Task: estimate the r2SCAN meta-GGA result for Ga solute at the Σ9(221)[1-10] STGB in fcc Ag (substituting on the most compressed Ag site, one solute atom per 0.76 nm²) (remark: this method missed its lab check).
Answer: segregation energy relative to a substitutional site in bulk Ag (negative = favorable segregation) 0.04 eV